First-principles data

## alpha-LiAlO2 (R-3m)
an optimally tuned hybrid results
theoretical band gap: 10.25 eV

## Rb7LiHf22Te48 (P1)
DFT-HSE06 results
theoretical band gap: 0.38 eV

## In₃AsSe₃ (Pmn2₁)
DFT-HSE06 results
theoretical band gap: 1.01 eV

## La4O4SeS2 (Amm2)
DFT-HSE06 results
theoretical band gap: 3.17 eV

## Cd₂OF₂ (P3̄m1)
HSE06+D3 results
theoretical band gap: 2.39 eV

## Al₅P₃Te₃ (Cc)
DFT-HSE06 results
theoretical band gap: 1.27 eV

## Mg₃Al₂O₃N₂ (R3m)
HSE06+D3 results
theoretical band gap: 5.64 eV

## Al₃V₃O₈ (R3m)
DFT-r2SCAN results
theoretical band gap: 0.11 eV

## YMnBi₂ (P4/nmm)
DFT-r2SCAN results
theoretical band gap: 0.00 eV

## BaCa₇Mn₁₅BeP₁₆ (Cm)
DFT-HSE06 results
theoretical band gap: 1.04 eV

## Sn4SF6 (R3)
G0W0 with spin-orbit coupling results
theoretical band gap: 4.01 eV

## Hf₃Pt₃GaSn₂ (Imm2)
DFT-r2SCAN results
theoretical band gap: 0.00 eV

## Al₃As₅O₁₂ (R3)
DFT-HSE06 results
theoretical band gap: 5.04 eV

## Hf₃SiN (Cmcm)
DFT-HSE06 results
theoretical band gap: 0.00 eV

## YP₃O₉ (C222₁)
DFT-HSE06 results
theoretical band gap: 7.61 eV

## marcasite-type NiSe₂ (Pnnm)
DFT-HSE06 results
theoretical band gap: 1.29 eV

## Ca₇Sc₂O₁₀ (C2/m)
DFT-HSE06 results
theoretical band gap: 5.45 eV

## Hg3O(AsO4) (P21/c)
DFT-r2SCAN results
theoretical band gap: 1.92 eV

## AgGaTeSe (I212121)
DFT-HSE06 results
theoretical band gap: 1.32 eV

## Mg3CoO4 (Pm-3m)
r2SCAN+U+rVV10 results
theoretical band gap: 3.28 eV

## ZnAl₄Se₃ (Pmn2₁)
DFT-HSE06 results
theoretical band gap: 0.94 eV

## Bi₃SbTe₆ (R3̄m)
DFT-HSE06 results
theoretical band gap: 0.76 eV

## In₁₈WN₂₀ (P2₁/m)
DFT-HSE06 results
theoretical band gap: 0.99 eV

## TiMo₃C₃ (Pm3̄m)
DFT-r2SCAN results
theoretical band gap: 0.00 eV